{"formula": "α-aluminum oxide", "case": "(Zr_Al–H_i) defect complex, charge -1, spin 1/2, about C1 symmetry, nucleus: Al with 6 O at 1.82 to 1.98 Å, 3.63 Å from the atom with the most spin", "xc": "HSE06", "remark": "the isotropic part lacks core polarization", "isotropic ²⁷Al hyperfine coupling a [MHz]": 17.8, "axial ²⁷Al hyperfine coupling b (A∥ = a + 2b) [MHz]": 0.85}
{"formula": "aluminum nitride (AlN)", "case": "Se_N center, charge 0, spin 1/2, about Cs symmetry, nucleus: Al with 3 N at 1.88 to 1.89 Å, 1 Se at 2.36 Å and 2 Al at 2.62 to 2.64 Å, with the most spin", "xc": "PBEsol on HSE06 geometries", "remark": "the isotropic part lacks core polarization", "isotropic ²⁷Al hyperfine coupling a [MHz]": 227, "axial ²⁷Al hyperfine coupling b (A∥ = a + 2b) [MHz]": 24.1}
{"formula": "hafnon (hafnium silicate)", "case": "(Al_Si–Ti_Hf) defect complex, charge 0, spin 1/2, about Cs symmetry, nucleus: Al with 4 O at 1.70 to 1.83 Å, part of the defect, 1.83 Å from the atom with the most spin", "xc": "PBEsol on HSE06 geometries", "remark": "the isotropic part lacks core polarization", "isotropic ²⁷Al hyperfine coupling a [MHz]": -18.3, "axial ²⁷Al hyperfine coupling b (A∥ = a + 2b) [MHz]": 0.90}
{"formula": "ordered Hf0.5Zr0.5O2", "sg": "Pc, No. 7", "case": "(Al_Zr–Ti_Hf) defect complex, polar orthorhombic phase, Hf and Zr in alternate (001) planes, charge 0, spin 1/2, about C1 symmetry, nucleus: Al with 6 O at 1.92 to 1.98 Å, part of the defect, 1.97 Å from the atom with the most spin", "xc": "HSE06", "remark": "a lower, rearranged state exists; the isotropic part lacks core polarization", "isotropic ²⁷Al hyperfine coupling a [MHz]": -23.1, "axial ²⁷Al hyperfine coupling b (A∥ = a + 2b) [MHz]": 0.97}
{"formula": "baddeleyite-type hafnia", "case": "(Al_Hf–S_O) defect complex, charge 0, spin 1/2, on the O site with 3 Hf at a mean 2.08 Å, about C1 symmetry, nucleus: Al with 4 O at 1.76 to 2.09 Å and 1 S at 2.25 Å, part of the defect, 2.25 Å from the atom with the most spin", "xc": "HSE06", "remark": "this charge is never the stable one; the isotropic part lacks core polarization", "isotropic ²⁷Al hyperfine coupling a [MHz]": -7.73, "axial ²⁷Al hyperfine coupling b (A∥ = a + 2b) [MHz]": 0.87}